With r2SCAN, we obtain for Au-197 Moessbauer spectrometry of Ca5Au2Ge2 (Cmce) a Mössbauer quadrupole splitting of gold of -0.77 mm/s, a zz component of the Au electric-field-gradient tensor in its principal axis system of -6.57 ×10²¹ V/m² and an asymmetry parameter η of the Au EFG tensor of 0.82.
Calculations on the 193Ir Mössbauer spectrum of Ni2IrZnB (P4/mmm) with r2SCAN yield a Mössbauer quadrupole splitting of iridium of -4.23 mm/s, a zz component of the Ir electric-field-gradient tensor in its principal axis system of -27.4 ×10²¹ V/m² and an asymmetry parameter η of the Ir EFG tensor of 0.00.
Calculations on the 197Au Mössbauer spectrum of Mg4Rh2PdAu (R-3m) with r2SCAN yield a Mössbauer quadrupole splitting of gold of 0.11 mm/s, a zz component of the Au electric-field-gradient tensor in its principal axis system of 1.03 ×10²¹ V/m² and an asymmetry parameter η of the Au EFG tensor of 0.00.
With r2SCAN, we obtain for Au-197 Moessbauer spectrometry of CsAuTl (P21/c) a Mössbauer quadrupole splitting of gold of -2.04 mm/s, a zz component of the Au electric-field-gradient tensor in its principal axis system of -17.2 ×10²¹ V/m² and an asymmetry parameter η of the Au EFG tensor of 0.86.
Calculations on Ir-193 Moessbauer spectrometry of Nb5VIr2 (P-4m2) with r2SCAN yield a Mössbauer quadrupole splitting of iridium of 0.40 mm/s, a zz component of the Ir electric-field-gradient tensor in its principal axis system of 2.25 ×10²¹ V/m² and an asymmetry parameter η of the Ir EFG tensor of 0.98.
Calculations on Ir-193 Moessbauer spectrometry of CaIrZnAl (C2/m) with r2SCAN yield a Mössbauer quadrupole splitting of iridium of -0.73 mm/s, a zz component of the Ir electric-field-gradient tensor in its principal axis system of -4.76 ×10²¹ V/m² and an asymmetry parameter η of the Ir EFG tensor of 0.03.
With r2SCAN, we obtain for Au-197 Moessbauer spectrometry of Hf2AgAu (Pmma) a Mössbauer quadrupole splitting of gold of -1.70 mm/s, a zz component of the Au electric-field-gradient tensor in its principal axis system of -15.8 ×10²¹ V/m² and an asymmetry parameter η of the Au EFG tensor of 0.31.
With r2SCAN+rVV10, we obtain for Au-197 Moessbauer spectrometry of AuSbI4 (C2/c) a Mössbauer quadrupole splitting of gold of -4.04 mm/s, a zz component of the Au electric-field-gradient tensor in its principal axis system of -38.1 ×10²¹ V/m² and an asymmetry parameter η of the Au EFG tensor of 0.05.
With r2SCAN+rVV10, we obtain for Au-197 Moessbauer spectrometry of Rb2AuVSe4 (Fddd) a Mössbauer quadrupole splitting of gold of -1.25 mm/s, a zz component of the Au electric-field-gradient tensor in its principal axis system of -11.7 ×10²¹ V/m² and an asymmetry parameter η of the Au EFG tensor of 0.15.
With r2SCAN, we obtain for Au-197 Moessbauer spectrometry of La2NiAuN (P4/mmm) a Mössbauer quadrupole splitting of gold of -0.07 mm/s.
Calculations on Ir-193 Moessbauer spectrometry of Co2IrAl4 (R-3m) with r2SCAN yield a Mössbauer quadrupole splitting of iridium of 0.31 mm/s, a zz component of the Ir electric-field-gradient tensor in its principal axis system of 1.99 ×10²¹ V/m² and an asymmetry parameter η of the Ir EFG tensor of 0.06.
Calculations on Ir-193 Moessbauer spectrometry of ZrIr (Cmcm) with r2SCAN yield a Mössbauer quadrupole splitting of iridium of 1.64 mm/s, a zz component of the Ir electric-field-gradient tensor in its principal axis system of 10.0 ×10²¹ V/m² and an asymmetry parameter η of the Ir EFG tensor of 0.62.
Calculations on the 193Ir Mössbauer spectrum of Ir2Sn3 (C2/c) with r2SCAN yield a Mössbauer quadrupole splitting of iridium of 2.76 mm/s, a zz component of the Ir electric-field-gradient tensor in its principal axis system of 16.3 ×10²¹ V/m² and an asymmetry parameter η of the Ir EFG tensor of 0.78.
With r2SCAN+rVV10, we obtain for the 193Ir Mössbauer spectrum of BaLaIr (P-3m1) a Mössbauer quadrupole splitting of iridium of -2.50 mm/s, a zz component of the Ir electric-field-gradient tensor in its principal axis system of -16.2 ×10²¹ V/m² and an asymmetry parameter η of the Ir EFG tensor of 0.00.
Calculations on the 197Au Mössbauer spectrum of La3AuSnSe7 (P63) with r2SCAN+rVV10 yield a Mössbauer quadrupole splitting of gold of 3.83 mm/s, a zz component of the Au electric-field-gradient tensor in its principal axis system of 36.1 ×10²¹ V/m² and an asymmetry parameter η of the Au EFG tensor of 0.00.
Calculations on the 197Au Mössbauer spectrum of Sr2Pd3AuAs4 (P-4m2) with r2SCAN yield a Mössbauer quadrupole splitting of gold of 0.00 mm/s.
Calculations on Ir-193 Moessbauer spectrometry of YIr2Ga2 (I4/mmm) with r2SCAN yield a Mössbauer quadrupole splitting of iridium of 2.10 mm/s, a zz component of the Ir electric-field-gradient tensor in its principal axis system of 13.6 ×10²¹ V/m² and an asymmetry parameter η of the Ir EFG tensor of 0.00.
With r2SCAN+rVV10, we obtain for Au-197 Moessbauer spectrometry of PtAu2Sb6 (P-31m) a Mössbauer quadrupole splitting of gold of -0.14 mm/s, a zz component of the Au electric-field-gradient tensor in its principal axis system of -1.30 ×10²¹ V/m² and an asymmetry parameter η of the Au EFG tensor of 0.00.
With r2SCAN, we obtain for Ir-193 Moessbauer spectrometry of La8Rh3Ir (Cm) a Mössbauer quadrupole splitting of iridium of -2.81 mm/s, a zz component of the Ir electric-field-gradient tensor in its principal axis system of -17.8 ×10²¹ V/m² and an asymmetry parameter η of the Ir EFG tensor of 0.35.
Calculations on Au-197 Moessbauer spectrometry of BaAu2AlSe4 (I222) with r2SCAN+rVV10 yield a Mössbauer quadrupole splitting of gold of -2.32 mm/s, a zz component of the Au electric-field-gradient tensor in its principal axis system of -21.8 ×10²¹ V/m² and an asymmetry parameter η of the Au EFG tensor of 0.12.
Calculations on Ir-193 Moessbauer spectrometry of Ir2ZnSi (P4/mmm) with r2SCAN yield a Mössbauer quadrupole splitting of iridium of 1.60 mm/s, a zz component of the Ir electric-field-gradient tensor in its principal axis system of 10.4 ×10²¹ V/m² and an asymmetry parameter η of the Ir EFG tensor of 0.00.
With r2SCAN, we obtain for Ir-193 Moessbauer spectrometry of IrPd4In5 (P4/mmm) a Mössbauer quadrupole splitting of iridium of 0.05 mm/s.
With r2SCAN, we obtain for Au-197 Moessbauer spectrometry of SrAu2Al2 (I4/mmm) a Mössbauer quadrupole splitting of gold of 0.04 mm/s, a zz component of the Au electric-field-gradient tensor in its principal axis system of 0.38 ×10²¹ V/m² and an asymmetry parameter η of the Au EFG tensor of 0.00.
Calculations on Au-197 Moessbauer spectrometry of Pd6Au2Si (Amm2) with r2SCAN yield a Mössbauer quadrupole splitting of gold of -0.53 mm/s, a zz component of the Au electric-field-gradient tensor in its principal axis system of -4.98 ×10²¹ V/m² and an asymmetry parameter η of the Au EFG tensor of 0.14.